Simulation summary

We ran r²SCAN on MoScN2 (P63/mmc, No. 194) and found that its root-mean-square band velocity at EF is 3.08 10⁵ m/s, its ħω_p,a is 4.38 eV, its ωp,b is 4.38 eV, its intraband plasma frequency for c-axis polarisation is 3.90 eV and its plasma frequency anisotropy ωp,max/ωp,min is 1.12.
When Sn4As3Se (I4/mmm, No. 139) is calculated with r²SCAN, the root-mean-square band velocity at EF is 9.92 10⁵ m/s.
We ran r²SCAN on Zn3Au2Cu (P-3m1, No. 164) and found that its root-mean-square band velocity at EF is 13.57 10⁵ m/s.
When TaTiC2 (P42/mmc, No. 131) is calculated with r²SCAN, the root-mean-square band velocity at EF is 7.10 10⁵ m/s, the ħω_p,a is 6.31 eV, the ωp,b is 6.31 eV and the intraband plasma frequency for c-axis polarisation is 4.94 eV.
We ran r²SCAN on Al3Ir2 (P-4c2, No. 116) and found that its root-mean-square band velocity at EF is 5.60 10⁵ m/s.
When Ta3Sr4O10 (I4/mmm, No. 139) is calculated with r²SCAN, the root-mean-square band velocity at EF is 5.72 10⁵ m/s, the ħω_p,a is 4.40 eV, the ωp,b is 4.40 eV and the intraband plasma frequency for c-axis polarisation is 1.75 eV.
We ran r²SCAN on Bi3Zr5S (P63/mcm, No. 193) and found that its root-mean-square band velocity at EF is 3.81 10⁵ m/s, its ħω_p,a is 2.26 eV, its ωp,b is 2.26 eV and its intraband plasma frequency for c-axis polarisation is 3.53 eV.
We ran r²SCAN on TaAlSi (Fdd2) and found that its root-mean-square band velocity at EF is 6.26 10⁵ m/s, its ħω_p,a is 4.36 eV, its ωp,b is 4.37 eV and its intraband plasma frequency for c-axis polarisation is 4.50 eV.
We ran r²SCAN on BaSr4Ca (P-3m1) and found that its root-mean-square band velocity at EF is 2.82 10⁵ m/s, its ħω_p,a is 2.01 eV, its ωp,b is 2.01 eV and its intraband plasma frequency for c-axis polarisation is 2.25 eV.
When ReWTa2 (Fm-3m, No. 225) is calculated with r²SCAN, the root-mean-square band velocity at EF is 8.57 10⁵ m/s.
When V5Zr3Si (C2/m, No. 12) is calculated with r²SCAN, the root-mean-square band velocity at EF is 1.47 10⁵ m/s, the ħω_p,a is 1.90 eV, the ωp,b is 2.36 eV and the intraband plasma frequency for c-axis polarisation is 1.62 eV.
We ran r²SCAN on Pd2Si (Pnma) and found that its root-mean-square band velocity at EF is 7.32 10⁵ m/s, its ħω_p,a is 4.53 eV, its ωp,b is 4.48 eV and its intraband plasma frequency for c-axis polarisation is 3.67 eV.
We ran r²SCAN on beryllium diboride (BeB2) (P6/mmm, No. 191) and found that its root-mean-square band velocity at EF is 13.09 10⁵ m/s, its ħω_p,a is 8.52 eV, its ωp,b is 8.52 eV and its intraband plasma frequency for c-axis polarisation is 11.98 eV.
We ran r²SCAN on MgAu2Ga (P63/mmc) and found that its root-mean-square band velocity at EF is 11.69 10⁵ m/s, its ħω_p,a is 7.29 eV, its ωp,b is 7.29 eV and its intraband plasma frequency for c-axis polarisation is 4.24 eV.
We ran r²SCAN on AlZn4Cu5 (P4/m, No. 83) and found that its root-mean-square band velocity at EF is 12.25 10⁵ m/s, its ħω_p,a is 8.36 eV, its ωp,b is 8.36 eV and its intraband plasma frequency for c-axis polarisation is 8.04 eV.
We ran r²SCAN on AlSrSi5 (Pnma, No. 62) and found that its root-mean-square band velocity at EF is 8.77 10⁵ m/s, its ħω_p,a is 0.72 eV, its ωp,b is 6.09 eV and its intraband plasma frequency for c-axis polarisation is 1.13 eV.
When Pd3Sb2Te2 (R-3m, No. 166) is calculated with r²SCAN, the root-mean-square band velocity at EF is 5.31 10⁵ m/s, the ħω_p,a is 4.30 eV, the ωp,b is 4.30 eV and the intraband plasma frequency for c-axis polarisation is 2.69 eV.
We ran r²SCAN on Cu5Si3 (Pbam, No. 55) and found that its root-mean-square band velocity at EF is 8.57 10⁵ m/s, its ħω_p,a is 7.24 eV, its ωp,b is 4.86 eV and its intraband plasma frequency for c-axis polarisation is 6.73 eV.
When Sc3S4 (C2/m, No. 12) is calculated with r²SCAN, the root-mean-square band velocity at EF is 4.98 10⁵ m/s, the ħω_p,a is 2.78 eV, the ωp,b is 3.63 eV and the intraband plasma frequency for c-axis polarisation is 2.93 eV.
We ran r²SCAN on HfScTe3 (P3m1, No. 156) and found that its root-mean-square band velocity at EF is 5.07 10⁵ m/s, its ħω_p,a is 3.53 eV, its ωp,b is 3.53 eV and its intraband plasma frequency for c-axis polarisation is 0.81 eV.
We ran r²SCAN on dinickel silicide (Ni2Si) (P-62m, No. 189) and found that its root-mean-square band velocity at EF is 4.69 10⁵ m/s, its ħω_p,a is 3.57 eV, its ωp,b is 3.57 eV and its intraband plasma frequency for c-axis polarisation is 4.80 eV.
When TaHfC2 (P4/mmm, No. 123) is calculated with r²SCAN, the root-mean-square band velocity at EF is 8.73 10⁵ m/s, the ħω_p,a is 6.44 eV, the ωp,b is 6.44 eV and the intraband plasma frequency for c-axis polarisation is 6.97 eV.
When In3AsS2 (Immm, No. 71) is calculated with r²SCAN, the root-mean-square band velocity at EF is 9.55 10⁵ m/s, the ħω_p,a is 4.67 eV, the ωp,b is 6.38 eV and the intraband plasma frequency for c-axis polarisation is 4.40 eV.
When Zr2Hf3C2 (P21/m, No. 11) is calculated with r²SCAN, the root-mean-square band velocity at EF is 3.11 10⁵ m/s, the ħω_p,a is 2.62 eV, the ωp,b is 3.07 eV, the intraband plasma frequency for c-axis polarisation is 1.22 eV and the ωp,mid/ωp,min is 2.2.
When SnSb4As3 (P-3m1, No. 164) is calculated with r²SCAN, the root-mean-square band velocity at EF is 5.88 10⁵ m/s.
We ran r²SCAN on AlZn2Ag (R-3m, No. 166) and found that its root-mean-square band velocity at EF is 12.06 10⁵ m/s, its ħω_p,a is 8.53 eV, its ωp,b is 8.53 eV and its intraband plasma frequency for c-axis polarisation is 7.50 eV.
When MoYN2 (Pnma, No. 62) is calculated with r²SCAN, the root-mean-square band velocity at EF is 4.83 10⁵ m/s, the ħω_p,a is 1.65 eV, the ωp,b is 2.34 eV and the intraband plasma frequency for c-axis polarisation is 1.71 eV.
We ran r²SCAN on AlGe3O8 (Immm) and found that its root-mean-square band velocity at EF is 2.10 10⁵ m/s, its ħω_p,a is 1.98 eV, its ωp,b is 1.95 eV and its intraband plasma frequency for c-axis polarisation is 1.93 eV.
We ran r²SCAN on Zr3Hf2C3 (P63/mmc, No. 194) and found that its root-mean-square band velocity at EF is 2.95 10⁵ m/s, its ħω_p,a is 2.80 eV, its ωp,b is 2.80 eV, its intraband plasma frequency for c-axis polarisation is 1.97 eV and its ωp,mid/ωp,min is 1.4.
We ran r²SCAN on GaZn2Ag3 (P-3m1, No. 164) and found that its root-mean-square band velocity at EF is 13.79 10⁵ m/s, its ħω_p,a is 8.26 eV, its ωp,b is 8.26 eV and its intraband plasma frequency for c-axis polarisation is 7.78 eV.
When GeAs3 (R-3m) is calculated with r²SCAN, the root-mean-square band velocity at EF is 8.58 10⁵ m/s, the ħω_p,a is 4.24 eV, the ωp,b is 4.24 eV and the intraband plasma frequency for c-axis polarisation is 4.81 eV.
We ran r²SCAN on 1T-NbS2 (P-3m1) and found that its root-mean-square band velocity at EF is 5.00 10⁵ m/s, its ħω_p,a is 5.24 eV, its ωp,b is 5.24 eV, its intraband plasma frequency for c-axis polarisation is 2.42 eV and its r2SCAN mean in-plane plasma frequency ωp,∥ is 5.24 eV.